Calculated properties

Crystal  Functional  Theoretical energy gap of the bottom layer [eV]  Theoretical energy gap of the top layer [eV]
2D heterostructure MgBr2/PtO2  HSE06 with r2SCAN's spin-orbit shift  3.43  5.90
2D heterostructure In2Se3-tet/MoSe2  HSE06 with r2SCAN's spin-orbit shift  1.79  1.50